formula, symmetry, system, functional, surface energy σ [J m⁻²]
YCu4Al2, "I4/mmm, tetragonal", "(101) surface plane, 7.9 Å film", GGA-PBEsol, 1.6